Task: estimate the r²SCAN result for Sn2PtSe3S3 [#1].
Answer: hole eff. mass (directional harmonic avg.) 0.496 m₀

Task: estimate the r²SCAN result for the gallium aluminum arsenide GaAlAs2 [#160].
Answer: volume per atom 22.8 Å^3/atom

Q: What does r2SCAN+SOC give for Hf2Al [I4/mcm]?
A: The electronic DOS in a window of about ±0.2 eV centered on the Fermi energy is 0.930 states/eV per atom.

Task: estimate the HISS result for WMoNiAl intermetallic [#216].
Answer: volume per atom 14.0 Å^3/atom